Calculated properties

Compound & Case & Theory & Remark & Stable charge across the gap of In0.5Ga0.5As [e] \\
\hline
a regular As-As bond with added H and OH near the interface of Al2O3 on As-terminated In0.5Ga0.5As(001) & 1.2 Å into the In0.5Ga0.5As from interface 1, the upper As-terminated (001) face of In0.5Ga0.5As against Al2O3 & HSE & one site in one model; shallow levels aren't counted; a lower structure may be missing; includes a wider rearrangement of the stack & 0.00 \\